| crystal | functional | remark | result |
|---|---|---|---|
| P-3m1 PtSe₂(0001)/F-43m GaN(111)A Schottky contact | r2SCAN+rVV10 with HSE06 band edges | this method failed a lab check: a barrier's change between two metals on one substrate | electron barrier 0.265 eV; hole barrier 2.74 eV |
| Pnma GdScO₃(001)/Pm-3m KMgF₃(110) heterointerface, coincidence cell 2 | r2SCAN+rVV10 with HSE06 band edges | 4f levels left out | valence offset (film less substrate) 3.79 eV; conduction offset (film less substrate) 0.276 eV |
| 1L GaTe on an Au(110) electrode | r2SCAN+rVV10 | - | unrelaxed work of separation 0.720 J/m²; spacing 2.57 Å; work function of the contact 5.03 eV; change of vacuum level on adding the sheet -0.927 eV |
| Pnna BiNbO₄(010)/C2/c Nb₂O₅(100) junction | r2SCAN+rVV10 | - | work of separation 0.876 J/m²; shortest distance across 2.14 Å; interface dipole -2.52 eV |
| Fm-3m InTe(110)/Pmmm KAuO₂(010) junction, coincidence cell 2 | r2SCAN+rVV10 | this method failed a lab check: work of separation | work of separation 0.215 J/m² |
| Ibam SiSe₂(110)/I4₁/amd TaBO₄(110) junction | r2SCAN+rVV10 | - | work of separation 0.177 J/m²; shortest distance across 3.04 Å; interface dipole -0.441 eV |
| P-4m2 Ga₂AsP(001) [zincblende (100)]/I-42d SiO₂(001) heterointerface | r2SCAN+rVV10 with HSE06 band edges | - | valence offset (film less substrate) 4.10 eV; conduction offset (film less substrate) -1.96 eV |
| C2/m Nb₂Se(001)/R-3m BaSiF₆(10-10) junction | r2SCAN+rVV10 | this method failed a lab check: work of separation | work of separation 0.356 J/m² |